Simulation summary

YAg4 (I4/m) / r2SCAN, from the Fermi surface / mean plasma frequency 4.51 eV
Ca7MgTi8O24 (R3) / r2SCAN / magnetic moment 0.00 μB/atom